DFT results

Bi_3 supported on Si(100)(2×1)-H, two H per dimer (one on each dimer atom) by r²SCAN+rVV10 (remark: this method missed its lab check; reactions weren't searched for, so a lower one may exist) → energy of a form that breaks surface bonds, relative to the lowest intact form -0.56 eV